In4Mg4Sn (I4/mmm) was studied in GGA-PBEsol (remark: without LO-TO splitting), where its top optical phonon equals 216 cm⁻¹.
Within MACE-MPA-0 (machine-learned potential), BaScSn (P4/nmm) (remark: without LO-TO splitting) is found to have a top optical phonon of 161 cm⁻¹.
Within MACE-MPA-0 (machine-learned potential), Y2CuGa (P4/mmm) (remark: without LO-TO splitting) is found to have a top optical phonon of 153 cm⁻¹.
FeNi2 (I41/amd) was studied in EAM (force field) (remark: without LO-TO splitting), where its top optical phonon equals 449 cm⁻¹.
Within SevenNet-0 (machine-learned potential), SrNi2F6 (P-31m) (remark: without LO-TO splitting) is found to have a top optical phonon of 421 cm⁻¹.
SrNiTeO6 (P312) was studied in GGA-PBEsol (remark: without LO-TO splitting), where its top optical phonon equals 676 cm⁻¹.
TiIrZn2 (F-43m) was studied in PET-MAD-S 1.6 (machine-learned potential) (remark: without LO-TO splitting), where its top optical phonon equals 249 cm⁻¹.
CePtZn (Pnma) was studied in PET-OMat-S (machine-learned potential) (remark: without LO-TO splitting), where its top optical phonon equals 173 cm⁻¹.
SrTl2O2 (R-3m) was studied in vdW-DF-cx (remark: without LO-TO splitting), where its top optical phonon equals 414 cm⁻¹.
Within EAM (force field), Co3NiCu3 (I4mm) (remark: without LO-TO splitting) is found to have a top optical phonon of 299 cm⁻¹.
Within PET-OMat-S (machine-learned potential), La3SSb2 (P-3m1) (remark: without LO-TO splitting) is found to have a top optical phonon of 205 cm⁻¹.
KNa2Se4V (I-42m) was studied in PET-OMAD-S (machine-learned potential) (remark: without LO-TO splitting), where its top optical phonon equals 369 cm⁻¹.